Calculated properties

Task: estimate the HSE result for PbCd4Se5 [R3m] (on the lattice of PbCd4S5).
Answer: computed smallest direct gap 1.972 eV

Task: estimate the r²SCAN result for Zn3ScInSe6 [R3].
Answer: volume 25.8 Å³ per atom